Simulation summary

PBEsol on HSE06 geometries gives a lithium–iron defect pair (Li_i–Fe_Ga) in alpha-GaN (charge +1, spin 5/2, about Cs symmetry, nucleus: Ga with 4 N at 1.94 to 1.95 Å, 3.19 Å from the atom with the most spin, mean of 2 alike, the lower in isotropic coupling's size of 2 such) (remark: the isotropic part lacks core polarization) an isotropic ⁶⁹Ga hyperfine coupling a of 9.67 MHz and an axial ⁶⁹Ga hyperfine coupling b (A∥ = a + 2b) of 1.28 MHz.